We ran r2SCAN meta-GGA on Ga2Zn3Ca in #191 and found that its crystallographic density D_x is 5.75 g cm⁻³, its energy above the convex hull of competing phases is 129 meV/atom, its cohesive energy per atom is 2.26 eV/atom and its N(E_F) is 0.26 per eV per atom. As measured, TiH2 (Fm-3m) has a density of 3.75 g/cm³ (fcc). As measured, TiH2 (phase not stated) has a cohesive energy of 3.59 eV per atom. When δ-titanium hydride is calculated with r2SCAN meta-GGA, the crystallographic density D_x is 3.87 g cm⁻³, the energy above the convex hull of competing phases is -60 meV/atom, the cohesive energy per atom is 3.66 eV/atom and the N(E_F) is 0.50 per eV per atom. When CaY5As4 in P-3m1 is calculated with r2SCAN meta-GGA, the crystallographic density D_x is 4.60 g cm⁻³, the energy above the convex hull of competing phases is 49 meV/atom, the cohesive energy per atom is 4.82 eV/atom and the N(E_F) is 0.35 per eV per atom. When RbKSiO3 in P21 is calculated with r2SCAN meta-GGA, the crystallographic density D_x is 3.33 g cm⁻³ and the cohesive energy per atom is 4.96 eV/atom. We ran r2SCAN meta-GGA on silver hexacyanoiridate (Ag3Ir(CN)6) in #162 and found that its crystallographic density D_x is 3.70 g cm⁻³, its energy above the convex hull of competing phases is 294 meV/atom and its cohesive energy per atom is 5.35 eV/atom. When Cs2K7O3I3 in P4/mmm is calculated with r2SCAN meta-GGA, the crystallographic density D_x is 3.30 g cm⁻³, the energy above the convex hull of competing phases is 35 meV/atom and the cohesive energy per atom is 2.70 eV/atom. We ran r2SCAN meta-GGA on YPtP in P-6m2 and found that its crystallographic density D_x is 9.16 g cm⁻³, its cohesive energy per atom is 5.91 eV/atom and its N(E_F) is 0.356 per eV per atom. When Hf2PdSe6 in #12 is calculated with r2SCAN+rVV10, the crystallographic density D_x is 7.36 g cm⁻³, the energy above the convex hull of competing phases is 150 meV/atom, the cohesive energy per atom is 4.77 eV/atom and the N(E_F) is 0.43 per eV per atom.